First-principles data

## orthorhombic Y3Pd4Si4 (Immm, #71)
DFT (r2SCAN) results
reflectance (450 nm): 46 %
reflectance (550 nm): 46 %
reflectance (633 nm): 46 %
reflectance (650 nm): 46 %

## rhombohedral KAmS2 (R-3m, #166)
r2SCAN+rVV10 results
mean Bader charge (K): 0.80 e
mean Bader charge (Am): 1.75 e
mean Bader charge (S): -1.27 e

## trigonal La2Y (P-3m1, #164)
DFT (r2SCAN) results
colour CIELAB (L*): 84
colour CIELAB (a*): 0.00
colour CIELAB (b*): -1
colour CIELAB (C*): 1

## monoclinic Eu(OH)Br (C2/m, #12)
DFT (r2SCAN) results
calculated band gap: 0.49 eV

## orthorhombic CsNiFeF6 (Imma, #74)
r2SCAN+U results
electron mass (along b): 4.1 m_e
electron mass (along c): 48 m_e

## tetragonal CsK2TaPo4 (I-42m, #121)
r2SCAN+rVV10 results
mean Bader basin volume (Cs): 39.8 Å³
mean Bader basin volume (K): 24.6 Å³
mean Bader basin volume (Ta): 20.8 Å³
mean Bader basin volume (Po): 58.5 Å³

## monoclinic CsVF5 (C2/c, #15)
r2SCAN+U shifted to the HSE06 gap results
refractive index at long wavelengths: 1.53
electronic permittivity: 2.34
refractive index at 589 nm: 1.55
birefringence at long wavelengths: 0.053
birefringence at 589 nm: 0.041
Abbe number: 26

## CsCl-type YSb
r2SCAN+rVV10 results
mean Bader charge (Y): 1.61 e
mean Bader charge (Sb): -1.61 e